formula  space group  case  theory  remark  result
Hf$_2$TaC$_2$  C2/c  N at an interstitial site (N$_{\mathrm{i}}$)  r²SCAN  -  binding energy for single-N insertion 3.68 eV; volume change on inserting one N atom -1.9 Å^3; difference in total cell magnetic moment (with minus without one interstitial N atom) 0.00 Bohr magnetons
Ti$_4$Ni$_2$P$_3$  Amm2  N at an interstitial site (N$_{\mathrm{i}}$)  GGA-PBEsol  -  binding energy for single-N insertion 0.38 eV; volume change on inserting one N atom 5.6 Å^3; difference in total cell magnetic moment (with minus without one interstitial N atom) 0.00 Bohr magnetons
orthorhombic lutetium tungstate  -  N at an interstitial site (N$_{\mathrm{i}}$)  r²SCAN  with one O atom pushed out of its site  binding energy for single-N insertion -3.56 eV; volume change on inserting one N atom -1.0 Å^3
Gd$_2$WO$_6$  P2$_1$2$_1$2$_1$  N at an interstitial site (N$_{\mathrm{i}}$)  r²SCAN  -  binding energy for single-N insertion -3.52 eV; volume change on inserting one N atom 6.4 Å^3; difference in total cell magnetic moment (with minus without one interstitial N atom) 1 Bohr magnetons
NiAs-type nickel(II) sulfide  -  N at an interstitial site (N$_{\mathrm{i}}$)  r²SCAN  may include the filling of a band  binding energy for single-N insertion -2.68 eV
MgHf$_3$N$_4$  Pm$\bar{3}$m  N interstitial (N$_{\mathrm{i}}$)  r²SCAN  -  binding energy for single-N insertion -2.96 eV; volume change on inserting one N atom 8.3 Å^3; difference in total cell magnetic moment (with minus without one interstitial N atom) 0.00 Bohr magnetons
ZrNbAl$_6$  P4/mmm  N at an interstitial site (N$_{\mathrm{i}}$)  r²SCAN  -  binding energy for single-N insertion 0.11 eV; volume change on inserting one N atom 5.0 Å^3; difference in total cell magnetic moment (with minus without one interstitial N atom) 0.00 Bohr magnetons
CoAl$_4$  Cmmm  N at an interstitial site (N$_{\mathrm{i}}$)  MS2  -  binding energy for single-N insertion 0.97 eV; volume change on inserting one N atom 13.9 Å^3; difference in total cell magnetic moment (with minus without one interstitial N atom) 0.00 Bohr magnetons
Nb$_2$Te$_3$  C2/m  N at an interstitial site (N$_{\mathrm{i}}$)  r²SCAN+rVV10  -  binding energy for single-N insertion -0.53 eV; volume change on inserting one N atom 10.2 Å^3; difference in total cell magnetic moment (with minus without one interstitial N atom) 0.00 Bohr magnetons
polar orthorhombic zirconium dioxide  -  N at an interstitial site (N$_{\mathrm{i}}$)  r²SCAN  -  binding energy for single-N insertion -4.30 eV; volume change on inserting one N atom 6.6 Å^3; difference in total cell magnetic moment (with minus without one interstitial N atom) 1 Bohr magnetons
Ti4GeN2  Cmcm  interstitial N  r²SCAN  -  binding energy for single-N insertion -0.04 eV; volume change on inserting one N atom 9.5 Å^3; difference in total cell magnetic moment (with minus without one interstitial N atom) 0.00 Bohr magnetons
ordered Hg$_{0.25}$Cd$_{0.75}$Te  I$\bar{4}$2m  N at an interstitial site (N$_{\mathrm{i}}$)  r²SCAN+rVV10  -  binding energy for single-N insertion -3.46 eV; volume change on inserting one N atom 7.3 Å^3; difference in total cell magnetic moment (with minus without one interstitial N atom) 1 Bohr magnetons
Sc$_5$HfN$_4$  C2/m  N interstitial (N$_{\mathrm{i}}$)  r²SCAN  -  binding energy for single-N insertion 4.77 eV; volume change on inserting one N atom -1.9 Å^3; difference in total cell magnetic moment (with minus without one interstitial N atom) 0.00 Bohr magnetons
Ta$_3$Ge  P4$_2$/n  N at an interstitial site (N$_{\mathrm{i}}$)  r²SCAN  -  binding energy for single-N insertion 1.21 eV; volume change on inserting one N atom 6.3 Å^3; difference in total cell magnetic moment (with minus without one interstitial N atom) 0.00 Bohr magnetons
TaV$_3$C  Pnma  N at an interstitial site (N$_{\mathrm{i}}$)  r²SCAN  -  binding energy for single-N insertion 2.56 eV; volume change on inserting one N atom 4.9 Å^3; difference in total cell magnetic moment (with minus without one interstitial N atom) 0.00 Bohr magnetons
NbGe  P2$_1$3  N at an interstitial site (N$_{\mathrm{i}}$)  r²SCAN  with a doubt in its output  binding energy for single-N insertion -0.20 eV
MgPd$_3$  I4/mmm  N at an interstitial site (N$_{\mathrm{i}}$)  BEEF-vdW  -  binding energy for single-N insertion -1.29 eV; volume change on inserting one N atom 8.9 Å^3; difference in total cell magnetic moment (with minus without one interstitial N atom) 0.00 Bohr magnetons
Hf4Co2Cd5  P2/m  interstitial N  r²SCAN  -  binding energy for single-N insertion 1.87 eV; volume change on inserting one N atom 8.0 Å^3; difference in total cell magnetic moment (with minus without one interstitial N atom) 0.00 Bohr magnetons
Al$_4$Si  I4/m  N at an interstitial site (N$_{\mathrm{i}}$)  r²SCAN  -  binding energy for single-N insertion 1.08 eV; volume change on inserting one N atom 12.9 Å^3; difference in total cell magnetic moment (with minus without one interstitial N atom) 0.00 Bohr magnetons
Hf$_4$TaN$_4$  I4/m  N interstitial (N$_{\mathrm{i}}$)  r²SCAN  -  binding energy for single-N insertion 2.59 eV; volume change on inserting one N atom 1.2 Å^3; difference in total cell magnetic moment (with minus without one interstitial N atom) 0.00 Bohr magnetons
Hf$_3$Zr$_6$O  Cmc2$_1$  N at an interstitial site (N$_{\mathrm{i}}$)  r²SCAN  -  binding energy for single-N insertion 4.20 eV; volume change on inserting one N atom 3.6 Å^3; difference in total cell magnetic moment (with minus without one interstitial N atom) 0.00 Bohr magnetons
V$_3$B$_2$  P4/mbm  N at an interstitial site (N$_{\mathrm{i}}$)  LDA  -  binding energy for single-N insertion 1.09 eV; volume change on inserting one N atom 6.0 Å^3; difference in total cell magnetic moment (with minus without one interstitial N atom) 0.00 Bohr magnetons
Pd5B  P21/c  interstitial N  r²SCAN  -  binding energy for single-N insertion -2.10 eV; volume change on inserting one N atom 11.4 Å^3; difference in total cell magnetic moment (with minus without one interstitial N atom) 0.00 Bohr magnetons
bixbyite indium(III) oxide  -  N at an interstitial site (N$_{\mathrm{i}}$)  r²SCAN  -  binding energy for single-N insertion -4.52 eV; volume change on inserting one N atom 9.8 Å^3; difference in total cell magnetic moment (with minus without one interstitial N atom) 1 Bohr magnetons
Sc$_4$As$_3$Te  Cmmm  N at an interstitial site (N$_{\mathrm{i}}$)  r²SCAN  -  binding energy for single-N insertion -0.52 eV; volume change on inserting one N atom 14.2 Å^3; difference in total cell magnetic moment (with minus without one interstitial N atom) 0.00 Bohr magnetons
ordered In$_{0.75}$Ga$_{0.25}$Bi  P$\bar{4}$3m  N at an interstitial site (N$_{\mathrm{i}}$)  r²SCAN+rVV10  for that concentration alone, with the framework broken  binding energy for single-N insertion -1.35 eV
Fe5Co  Cmmm  interstitial N  r²SCAN  -  binding energy for single-N insertion -0.04 eV; volume change on inserting one N atom 7.8 Å^3; difference in total cell magnetic moment (with minus without one interstitial N atom) -0.93 Bohr magnetons
CuAg  P4/nmm  N at an interstitial site (N$_{\mathrm{i}}$)  r²SCAN  -  binding energy for single-N insertion -1.48 eV; volume change on inserting one N atom 11.2 Å^3; difference in total cell magnetic moment (with minus without one interstitial N atom) 0.00 Bohr magnetons
V4GaC3  P63/mmc  interstitial N  r²SCAN  -  binding energy for single-N insertion -0.62 eV; volume change on inserting one N atom 4.1 Å^3; difference in total cell magnetic moment (with minus without one interstitial N atom) 0.00 Bohr magnetons
Sc$_2$CuGa$_8$  P4/mmm  N at an interstitial site (N$_{\mathrm{i}}$)  r²SCAN  -  binding energy for single-N insertion -0.30 eV; volume change on inserting one N atom 12.2 Å^3; difference in total cell magnetic moment (with minus without one interstitial N atom) 0.00 Bohr magnetons
Pd$_4$Ge  P$\bar{1}$  N at an interstitial site (N$_{\mathrm{i}}$)  GGA-PBEsol  -  binding energy for single-N insertion -1.94 eV; volume change on inserting one N atom 8.9 Å^3; difference in total cell magnetic moment (with minus without one interstitial N atom) 0.00 Bohr magnetons
Zr$_6$In$_2$N  Fm$\bar{3}$m  N interstitial (N$_{\mathrm{i}}$)  r²SCAN  -  binding energy for single-N insertion 4.59 eV; volume change on inserting one N atom 1.2 Å^3; difference in total cell magnetic moment (with minus without one interstitial N atom) -5.91 Bohr magnetons